Calculated properties

Q: What does DFT-r2SCAN give for the Liᵢ-B_Ga complex in GaN (q = +1, point group Cs)?
A: The smallest bond length r(Li–N) at the defect centre is 1.869 angstrom, the smallest bond length r(B–N) at the defect centre is 1.579 angstrom and the total spin moment m_spin is 0 Bohr magnetons.